DFT results

HfMn6Al6 (Imm2) was studied in DFT-r2SCAN, where its Hf 5d PDOS at EF (states/eV/Hf atom) equals 0.52, its Mn 3d PDOS at EF (states/eV/Mn atom) equals 0.46 and its Al 3p PDOS at EF (states/eV/Al atom) equals 0.18. Within DFT-r2SCAN, La3Pd4As4 (Immm) is found to have a La 5d PDOS at EF (states/eV/La atom) of 0.48, a La 4f PDOS at EF (states/eV/La atom) of 0.062, a Pd 4d PDOS at EF (states/eV/Pd atom) of 0.25, an As 4s PDOS at EF (states/eV/As atom) of 0.014 and an As 4p PDOS at EF (states/eV/As atom) of 0.23. YPt2Zn5 (Immm) was studied in DFT-r2SCAN, where its Y 4d PDOS at EF (states/eV/Y atom) equals 0.63, its Pt 5d PDOS at EF (states/eV/Pt atom) equals 0.18 and its Zn 3d PDOS at EF (states/eV/Zn atom) equals 0.007. K3CeTa2O9 (P-3m1) was studied in DFT-r2SCAN, where its Ce 5d PDOS at EF (states/eV/Ce atom) equals 0.004, its Ce 4f PDOS at EF (states/eV/Ce atom) equals 0.059, its Ta 5d PDOS at EF (states/eV/Ta atom) equals 0.003 and its O 2p PDOS at EF (states/eV/O atom) equals 0.56. V2CrMn (P4/mmm) was studied in DFT-r2SCAN, where its V 3d PDOS at EF (states/eV/V atom) equals 0.55, its Cr 3d PDOS at EF (states/eV/Cr atom) equals 0.31 and its Mn 3d PDOS at EF (states/eV/Mn atom) equals 0.36. Within DFT-r2SCAN, La2Pd4AuSb3 (P-4m2) is found to have a La 5d PDOS at EF (states/eV/La atom) of 0.49, a La 4f PDOS at EF (states/eV/La atom) of 0.094, a Pd 4d PDOS at EF (states/eV/Pd atom) of 0.22, an Au 5d PDOS at EF (states/eV/Au atom) of 0.069, a Sb 5s PDOS at EF (states/eV/Sb atom) of 0.024 and a Sb 5p PDOS at EF (states/eV/Sb atom) of 0.34. Y3PtAg2In3 (P-62m) was studied in DFT-r2SCAN, where its Y 4d PDOS at EF (states/eV/Y atom) equals 0.77, its Pt 5d PDOS at EF (states/eV/Pt atom) equals 0.17, its Ag 4d PDOS at EF (states/eV/Ag atom) equals 0.049, its In 5s PDOS at EF (states/eV/In atom) equals 0.023 and its In 5p PDOS at EF (states/eV/In atom) equals 0.46. Within DFT-r2SCAN, Sr2PtRhN2 (Pmmm) is found to have a Sr 4d PDOS at EF (states/eV/Sr atom) of 0.14, a Pt 5d PDOS at EF (states/eV/Pt atom) of 0.34, a Rh 4d PDOS at EF (states/eV/Rh atom) of 0.48 and a N 2p PDOS at EF (states/eV/N atom) of 0.28.